TiNi$_{2}$(10$\bar{1}$0) surface (space group P6$_{3}$/mmc), 4.1 Å slab | r²SCAN | specific surface energy: 2.32 J/m²
corundum-type V$_{2}$O$_{3}$(10$\bar{1}$1) surface, 7.9 Å slab | SevenNet-l3i5 (machine-learned potential) | specific surface energy: 1.71 J/m²
ordered Hf$_{0.5}$Ti$_{0.5}$MoN$_{2}$(0 1 0) surface (space group C2/m), 5.8 Å slab | r2SCAN+rVV10 | specific surface energy: 2.47 J/m²
RaCoN$_{3}$(0 1 0) surface (space group C2/m), 6.7 Å slab | PET-MAD-S 1.6 (machine-learned potential) | specific surface energy: 0.56 J/m²
BaAu$_{2}$(1 1 0) surface (space group I4$_{1}$/amd), 9.4 Å slab | r2SCAN+SOC (remark: doubtful: it includes the strain energy of another functional's geometry) | specific surface energy: 0.55 J/m²
Ag$_{2}$ZnF$_{5}$(0 0 1) surface (space group Cmcm), 5.3 Å slab | MS-B86bl (remark: doubtful: it includes the strain energy of another functional's geometry) | specific surface energy: 0.15 J/m²
Y$_{2}$Ni$_{2}$Ga(0 1 0) surface (space group Immm), 13.2 Å slab | PET-OMat-S (machine-learned potential) | specific surface energy: 1.30 J/m²
D4 AgSbTe$_{2}$(1 1 0) surface, 15.0 Å slab | LDA (remark: doubtful: it includes the strain energy of another functional's geometry) | specific surface energy: 0.42 J/m²
NbWMo4 (space group Cmm2), (100) surface, 4.7 Å film | r2SCAN+SOC (remark: doubtful: it includes the strain energy of another functional's geometry) | specific surface energy: 3.49 J/m²
ScNi2Ga (space group Fm-3m), (110) surface, 4.2 Å film | HSE12s (remark: doubtful: it includes the strain energy of another functional's geometry) | specific surface energy: 1.36 J/m²
U$_{2}$Co$_{3}$Si(10$\bar{1}$0) surface (space group P6$_{3}$/mmc), 4.4 Å slab | PET-OMat-S (machine-learned potential) | specific surface energy: 1.97 J/m²
orthorhombic ZnGeN2 (space group Pna21), (010) surface, 9.6 Å film | SevenNet-l3i5+D3(BJ) (machine-learned potential) | specific surface energy: 2.11 J/m²
CaPtGe(0 0 1) surface (space group P2$_{1}$/c), 10.5 Å slab | PET-OMAD-S (machine-learned potential) | specific surface energy: 1.25 J/m²
L12 TaRh3 (space group Pm-3m), (111) surface, 11.1 Å film | r²SCAN | specific surface energy: 2.62 J/m²
VRh$_{2}$Ga(1 0 0) surface (space group I4/mmm), 5.9 Å slab | GGA-PBEsol | specific surface energy: 2.54 J/m²
NaLuSe2 (space group R-3m), (11-20) surface, 4.0 Å film | HSE | specific surface energy: 0.55 J/m²
Pd$_{4}$Te(0 0 1) surface (space group P$\bar{4}$2$_{1}$c), 14.4 Å slab | vdW-DF2 (remark: doubtful: it includes the strain energy of another functional's geometry) | specific surface energy: 0.58 J/m²
MgPt$_{2}$Al(1 1 0) surface (space group P4/mmm), 4.1 Å slab | PET-OMat-S (machine-learned potential) | specific surface energy: 1.38 J/m²
La$_{4}$Zn$_{2}$In(10$\bar{1}$1) surface (space group R$\bar{3}$m), 8.9 Å slab | GGA-PBEsol | specific surface energy: 0.91 J/m²
Cu$_{2}$GeSe$_{2}$Te(1 0 0) surface (space group Imm2), 4.0 Å slab | r²SCAN | specific surface energy: 0.32 J/m²
Ga3Al2P3Sb2 (space group Imm2), (100) surface, 8.1 Å film | HSE | specific surface energy: 0.68 J/m²
LaCu$_{2}$F$_{6}$(1 1 0) surface (space group C2/m), 11.1 Å slab | HSE (remark: doubtful: it includes the strain energy of another functional's geometry) | specific surface energy: 0.28 J/m²
IrPt (space group P4/nmm), (100) surface, 5.5 Å film | GGA-PBEsol | specific surface energy: 2.54 J/m²
Hf5CN4 (space group C2/m), (100) surface, 18.5 Å film | BEEF-vdW (remark: doubtful: it includes the strain energy of another functional's geometry) | specific surface energy: 2.56 J/m²